Crystal, Space group, System, Theory, Remark, Result
"Si(100)-(2×1), with one H on each dimer atom", -, "C atom (in C4H12NSi; bonded to 3 H and C; one of 2 alike) of the adsorbed product of the step Si-H* + SiH2(NEt2)2 → Si-SiH2(NEt2)* + HNEt2, coverage 0.85 per nm²", r2SCAN+rVV10, the product may have lower forms, d(C–H) 1.09 angstrom; C–C bond length 1.52 angstrom; height relative to the topmost heavy atom of the surface before adsorption 3.8 angstrom
two-atom system of uncharged Sc and Xe in free space, -, lowest unrestricted SCF solution located, scalar-relativistic r2SCAN, -, ⟨S²⟩ at 0.25 Å 3.76; ⟨S²⟩ at 0.3 Å 1.76; ⟨S²⟩ at 0.35 Å 1.38; ⟨S²⟩ at 0.4 Å 0.75; ⟨S²⟩ at 0.45 Å 0.76; ⟨S²⟩ at 0.5 Å 0.76
GaSb, F-43m, "non-dissociated screw dislocation, Burgers vector 1/2⟨110⟩, line along ⟨110⟩, core structure: shuffle set, in the middle of a six-membered ring, dipole array with cores 21 Å apart", r2SCAN, not checked against measurements, smallest Ga-Sb bond distance in the core region 2.58 angstrom; d_max(Ga–Sb) at the core 2.89 angstrom
NH₂N on Rh(111), -, -, r2SCAN+rVV10//rev-vdW-DF2, the same calculation in rev-vdW-DF2 missed its lab check; the slab's lower magnetic state isn't used, ΔE_form (ref. NH₃(g) and H₂(g)) 1.03 eV
polar Pca2₁ phase of Hf₀.₅Zr₀.₅O₂ with 12.5 cat.% Tb and compensating vacancies on 3.12% of O sites, -, "stress-free, one Hf₁₄Zr₁₄Tb₄O₆₂ SQS, monodomain, 1 = long axis, 3 = polarization direction with fluorite as the nonpolar reference", LDA, not checked against measurements, C11 352 GPa; C22 389 GPa; C33 390 GPa; C23 142 GPa; C13 134 GPa; C12 160 GPa
two-atom system of uncharged Mn and Tl in free space, -, "lowest-energy electronic solution found, head-on encounter, energy as ECM", scalar-relativistic LDA, "not checked against measurements; lacks spin-orbit coupling, which matters here", r_min at 1 eV 2.006 angstrom; r_min at 3 eV 1.877 angstrom; r_min at 10 eV 1.667 angstrom; r_min at 30 eV 1.427 angstrom; r_min at 100 eV 1.137 angstrom
the reaction Ru(dmbd)(CO)* → Ru(CO)* + dmbd* on Ru(10-15), -, "dmbd: 2,3-dimethylbutadiene", rev-vdW-DF2, "this method missed its lab check; the saddle has no imaginary mode on a rigid slab; the barrier may be too low, as DFT didn't follow the whole path", Ea from the adsorbed reactant 0.41 eV
β-Si3N4, P63/m, "Ge on Si's site next to O on N's site, charge +1, on the N site with 3 Si at 1.73 Å", r2SCAN, -, mean Bader charge on 2 N atoms at 3.1 Å from the defect centre -2.33 e; mean Bader charge on 2 N atoms at 3.5 Å from the defect centre -2.33 e; Bader charge on a single N atom at 3.6 Å from the defect centre -2.33 e
CH₃OH on the Si-terminated (111) surface of NiSi₂, -, -, detailed balance with unit sticking on optB88-vdW//rev-vdW-DF2, the same calculation in rev-vdW-DF2 missed its lab check on binding energies, log10 of the rate constant for desorption in s⁻¹ at 200 °C 11.5; log10 of the rate constant for desorption in s⁻¹ at 300 °C 12.2; log10 of the rate constant for desorption in s⁻¹ at 400 °C 12.7
monoclinic HfO₂, -, "Re_Hf defect, lowest formation energy configuration for each q", r2SCAN, the supercell may bias an open shell's anisotropy; not checked against measurements, "strain derivative of the formation energy in charge state 0 under tensile biaxial strain in the (001) plane 64 meV/%; strain coefficient of the formation energy for uniaxial stress along [100], tension positive, charge state q = 0 -10 meV/%"
4H-SiC, -, "Ta_Si defect, lowest formation energy configuration for each q", DD-r2SCAN, not checked against measurements, "P_min (q = 0), lowest principal value of the elastic dipole tensor Pij (P > 0 for expansion) 6.7 eV; second-largest principal component of the elastic dipole tensor for charge state 0 (positive if the defect expands the lattice) 13.5 eV; elastic dipole tensor, max. principal value (q = 0, > 0 for expansion) 17.2 eV"
isolated slab with 8 metal-atom layers built from bulk P42/nmc Hf₀.₅Zr₀.₅O₂ in the (112) orientation, -, "indices for lattice parameters 3.6, 3.6 and 5.2 Å, cation planes alternately Hf and Zr, 2×1 slab, pristine surfaces", PBEsol on r2SCAN+rVV10 geometries, not checked against measurements, E_rel of the parent crystal (reference: bulk monoclinic P21/c) 106.6 meV per cation